Simulation summary

| crystal | system | theory | remark | BE(F 1s) relative to E_vac of the surface prior to adsorption (single-line experimental calibration) [eV] |
|---|---|---|---|---|
| (001) facet of monoclinic-phase HfO2, fluorinated to 7.6 bridging F per nm² | F atom (bonded to Hf of the surface) of reacted ClF3 (split into ClF2 (on O) and F (on Hf)), coverage 0.95 per nm² | HSE06 ΔSCF on r²SCAN+rVV10 geometries | its lab check passed, but had no case like this; one of several forms of this termination; the surface is metastable, as it has a lower form; other products may be lower | 689.84 |